Calculated properties

| Crystal | Symmetry | Case | Method | Remark | Length of the most stretched Pt–Pt bond at 0% shear strain [Å] | Length of the most stretched Pt–Pt bond at 1.4% shear strain [Å] | Length of the most stretched Pt–Pt bond at 3.5% shear strain [Å] |
|---|---|---|---|---|---|---|---|
| platinum | Fm-3m, #225 | under (001)[110] shear, all other stress components relaxed | r²SCAN | a lower, probably false magnetic state was set aside | 2.786 | 2.800 | 2.825 |